Simulation summary

RuAl(110) slab, Al/Ru-terminated, with adsorbed atomic P | rev-vdW-DF2 | shortest bond from adsorbate P to surface Ru 2.21 Å | shortest bond from adsorbate P to surface Al 2.70 Å